compound; space group; functional; remark; ω_max(Γ) [1/cm]
orthorhombic Ga₃NPAs; Imm2, #44; PET-MAD-S 1.6 (machine-learned potential); without LO-TO splitting; 488